Simulation summary

Crystal  Symmetry  Case  Functional  Remark  Result
F⁻-induced Si–O bond scission in the SiO$_2$ model cluster Si(OH)$_2$F-OSiH$_3$ in water  -  6 added explicit waters, c(etchant) = 1 mol/L, along the associative path  ωB97M-V/C-PCM//B3LYP-D4  this method missed its lab check  G$_{rel}$ of the reactant complex (RC) at 25 °C, with the infinitely separated reactants set to zero 0.0 kJ mol⁻¹; relative Gibbs energy of TS1 (Si-F formation, 25 °C, separated reactants taken as zero) 19.5 kJ mol⁻¹; Gibbs energy of the addition intermediate at 25 °C measured from the isolated reactants -8.2 kJ mol⁻¹; Gibbs free energy of TS2 (Si–O bond cleavage) relative to the separated reactants at 25 °C 51.2 kJ mol⁻¹; ΔG of the product complex vs. separated reactants (25 °C) 15.9 kJ mol⁻¹
short-circuited Cr(001)/PbZr$_{0.5}$Ti$_{0.5}$O$_3$(001)/Cr(001) capacitor with a tetragonal P4mm film  -  16 cation planes thick, ending in (Zr,Ti)O2 below and PbO above, ordered alloy, bcc Cr strained to fit the film, abrupt single-domain model, polarized toward the top interface, at the interface that the polarization points away from  r²SCAN+rVV10  not checked against measurements  Zr(film)–Cr(electrode) contacts per unit interface area 15.7 per nm²; shortest Zr(film)–Cr(electrode) distance 3.00 angstrom; average Zr(film)–Cr(electrode) contact distance 3.14 angstrom
aluminum nitride  F$\bar{4}$3m, no. 216  pure shear stress on the (111) plane in the [1$\bar{1}$0] direction  r2SCAN  -  Al-N bond length (most elongated bond of this type) under a shear strain of 33.2% 1.925 angstrom; Al-N bond length (most elongated bond of this type) under a shear strain of 35% 1.925 angstrom
clean (100)-oriented MgO surface  -  Cl atom (in Cl3Ti; bonded to Ti; Cl-Ti 2.21 Å) of the adsorbed product of the step TiCl4 → TiCl3* + Cl*, adsorbate coverage of 0.71 per nm²  PBEsol ΔSCF on r²SCAN+rVV10 geometries  not checked against measurements; the product may have lower forms  ΔBE(Cl 2p3/2) vs. Cl bonded to Ti in TiCl$_4$(g) -2.70 eV
Ru$_2$Al$_3$  I4/mmm, no. 139  vacancy-mediated migration of molybdenum, on the Ru sublattice, in a pair with one Ru vacancy  PBEsol on r²SCAN geometries  the same calculation in r2SCAN missed its lab check; an upper bound  Q at fixed vacancy concentration 2.97 eV
H$_2$ adsorbed on the mixed aluminum/cobalt-terminated (110) face of CoAl already carrying 14.3 aluminum adatoms per square nanometer  -  0.91 nm² surface supercell  optB88-vdW//rev-vdW-DF2  the same calculation in rev-vdW-DF2 missed its lab check on clean surfaces; an adsorbed state may be short-lived; it may split as it lands  E$_{ads}$ − E$_{ads}$(clean surface), positive if weaker -0.01 eV
amorphous Ta3N5  -  reaction Ta-N + CH3OH → Ta-OCH3 + H-N of one molecule with one Ta-N bond, at one 2.11 Å bond picked for a low transition state, with the attacked Ta bonded to 6 N, and the leaving N to 4 Ta at angles of 95°, 119° and 148° to the bond  transition-state theory on r²SCAN+rVV10  not checked against measurements; a learned potential made the glass; other bonds change too; the search is unsure in glasses with a metal; the attacked bond doesn't fully break; no tunnelling or back reaction  log10 of the first-order rate constant in s⁻¹ at 400 °C for a molecule adjacent to the bond 9.3; log10 of the number of reactions per bond per second at 400 °C when equilibrated with the gas at 1 bar -5.7; log10 of the first-order rate constant in s⁻¹ at 900 °C for a molecule adjacent to the bond 11.0; log10 of the number of reactions per bond per second at 900 °C when equilibrated with the gas at 1 bar -1.9
dinickel silicide  Pnma, no. 62  silver substituting for nickel (AgNi), lowest-energy inequivalent site  r2SCAN  -  Bader charge on Ag -0.16 e; magnetic moment on the Ag atom 0 μB; Ω$_{rel}$ 8.2 Å³; minimum Ag-Si distance 2.48 angstrom; minimum Ag-Ni distance 2.59 angstrom
In$_2$O$_3$ in the amorphous state  -  O atom (neighbours In at 2.09 Å (which has 6 O), In at 2.16 Å (5 O), In at 2.19 Å (5 O), In at 2.26 Å (6 O)), pristine, quenched model 7  LAK ΔSCF on r²SCAN geometries  not checked against measurements; a learned potential made the glass  ΔBE(O 1s) relative to the O mean in the defect-free film 0.25 eV
the product complex of the gas-phase ligand exchange WOF4 + TiCl4 → WOClF3 + TiCl3F  -  singlet  ωB97X-D3(BJ)  -  Ti-F bond distance (bond that forms during the reaction) 1.85 angstrom; Mayer bond order (MBO) of the Ti–F bond created during the reaction 0.64
the product complex of the gas-phase ligand exchange BH(CH3)2 + BH3 → BH2CH3 + BH2CH3  -  singlet  ωB97M-V//ωB97X-D3(BJ)  not checked against measurements  relative enthalpy ΔH at 298 K (isolated reactants taken as zero) -131.8 kJ mol⁻¹
adsorbed Ru(acac)2(CO)$_2$ → adsorbed Ru(CH$_3$C(O)CHC(CH$_2$)O)(acac)(CO)$_2$ + adsorbed H on Ru(0001) pre-covered by C$_2$H$_5$ at 4.4 nm⁻²  -  1.59 nm² cell, acac: acetylacetonate  rev-vdW-DF2  this method missed its lab check on clean surfaces' barriers; the layer rearranges into a higher form than its reference, and a lower one may exist; the search may have missed a lower arrangement of the layer; any barrier to entering the layer is left out  transition-state energy relative to the gas-phase reactant -1.42 eV
polar orthorhombic (Pca21) ZrO2 with La on 12.5% of the cation sites and compensating vacancies on 3.12% of the O sites  -  clamped to the polar phase's (001) plane at +2% biaxial strain, in its own lowest orientation, one quasi-random Zr28La4O62 cell  r2SCAN  not checked against measurements; the polar phase is strongly distorted; the best-oriented polar phase is strongly distorted  film energy relative to the polar orthorhombic phase (Pca2_1) film -15.8 meV per formula unit
an extra Rh atom in amorphous SiO2 with one OH group to six Si  -  charge 0, mean over cells' lowest sites  r²SCAN+rVV10 on r²SCAN geometries  not checked against measurements; the glass is a bond-switching model  incorporation energy with respect to bulk Rh 3.20 eV; solution energy relative to a free Rh atom -2.59 eV
gaseous GeCl2I2  -  -  ωB97X-D3(BJ)  -  electric dipole magnitude 1.12 D
amorphous In-Ga oxide (In:Ga = 2:1)  -  O atom (of a hydroxyl; neighbours In at 2.19 Å (which has 6 O), In at 2.20 Å (6 O), In at 2.34 Å (4 O); H at 0.974 Å; 0.97 Å from the defect) at interstitial H (charge -1; as a hydroxyl; nearest metals In at 2.5 Å, Ga at 2.6 Å, In at 2.6 Å, In at 2.7 Å and In at 3.3 Å)  HSE06 on r²SCAN geometries  such values missed their lab check; a learned potential made the glass; metals trap two of the electrons, and in HSE06 such forms are almost never as stable as charge +1  nuclear quadrupole coupling constant C_Q of ¹⁷O -5.60 MHz; quadrupolar asymmetry parameter η$_Q$ 0.61
a vacancy of O at the 180° domain wall on (010) in polar orthorhombic (Pca21) HfO2  -  with the tetragonal pattern reversed and the polar layers in register, which is locally Pbca, at -2% biaxial strain across the polar axis, charge 0, defect at (0.25, 0.75, 0.25) of the non-polar parent's cell, 3-fold O site, one defect per 52 Å² of wall, wall moving with oxygen crossing the cation plane  r²SCAN+rVV10  not checked against measurements  activation energy for the domain wall to step through the defect (easier direction) 0.617 eV; migration barrier for the domain-wall step through the defect, harder direction 0.695 eV; ΔE$_{barrier}$ for the DW to pass the defect, overall, easier direction 0.809 eV; E$_a$ for domain-wall motion past the defect (overall, hard direction) 0.826 eV; domain-wall propagation barrier in the absence of the defect, at equal wall area 0.739 eV
SiO$_2$/Si(001) stack  -  Si atom (bonded to 3 O at 1.58 to 1.59 Å and 1 F at 1.68 Å; bonded to the added F; 1.4 Å into the amorphous SiO2 from the interface) at a regular Si-Si bond with added F (charge +1; 0.2 Å into the amorphous SiO2 from the interface) in a stack  r²SCAN ΔSCF on HSE06 geometries  atoms' shifts narrowly missed their lab check; one small model of the interface; the frozen core made Si's shifts 12% too large in test molecules  change in the same atom's Si 2p binding energy on introducing the defect 2.68 eV
zinc-blende AlP  F-43m  Pb on Al's site  DD-RSH-CAM  a lower state may be missing; this method missed its lab check on levels  E$_{ZPL}$ (hole capture, initial charge 0) 2.11 eV; relaxation energy for hole capture in charge state 0 0.30 eV; mean phonon energy of the q → q + 1 hole-capture transition with q = 0 43 meV; lower bound on the Huang–Rhys factor S for hole capture in charge state 0 6.9; classical barrier for nonradiative hole capture in charge state 0 2.73 eV; luminescence band maximum for radiative capture of a hole by the defect with charge 0 1.81 eV
CH$_3$CH$_2$I(ads) on PF$_3$-precovered Mo(110) with a PF$_3$ areal density of 3.6 × 10^14 cm⁻²  -  1.12 nm² surface supercell  optB88-vdW//rev-vdW-DF2  the same calculation in rev-vdW-DF2 missed its lab check on clean surfaces  E$_{ads}$ (negative if bound) -1.83 eV; E$_{ads}$ − E$_{ads}$(clean surface), positive if weaker -0.42 eV
bare β-Si$_3$N$_4$ (0001) surface  -  surface Si atom (bonded to 3 N, and to Si of the adsorbate; 0.2 Å below the adsorbate-free surface's top heavy atom) beside reacted Si2H6 (split into SiH2 (on N and Si), H (on Si) and SiH3 (on N and Si)), adsorbate coverage of 0.67 per nm²  r²SCAN+rVV10  the surface is metastable, as it has a lower form; other products may be lower  shortest Si-N bond distance 1.74 angstrom; d$_{max}$(Si–N) 1.80 angstrom; silicon–silicon bond length to the adsorbed species 2.36 angstrom
bare Cu2O(111)  -  surface Cu atom (bonded to H and O, and to Si of the adsorbate; 0.6 Å below the adsorbate-free surface's top heavy atom; one of 2 alike) beside reacted Si2H6 (split into SiH3 (on Cu and O) and SiH3 (on Cu)), coverage 0.81 per nm²  r²SCAN+rVV10  another termination may be more stable; the surface is metastable, as it has a lower form; includes a rearrangement of the slab; other products may be lower  Cu-H bond distance 1.69 angstrom; Cu-O bond distance 1.89 angstrom; Cu–Si bond length to the adsorbate 2.27 angstrom
copper  Fm$\bar{3}$m, no. 225  decohesion at a (100) layer of yttrium atoms substituting for copper, 3.92 Y atoms/nm² (1 per 4 primitive surface cells), charge-neutral supercell, cleaved between atomic layers 1.79 Å apart  PBEsol on rescaled r²SCAN geometries  not checked against measurements  ideal work of separation to form two relaxed surfaces 2.45 J/m²
A-lanthanum oxide  -  silicon-nitrogen pair (SiLa–NO), charge +3, at a 4-fold site of O, C1 symmetry, atom: the defect's Si, with 3 O and 1 N as neighbours  r2SCAN  -  ω$_E$ (stiffest axis, all other atoms clamped) 690 cm-1; middle principal Einstein frequency of the atom with the rest of the lattice held fixed 604 cm-1; Einstein wavenumber along the softest principal axis (all other atoms fixed) 567 cm-1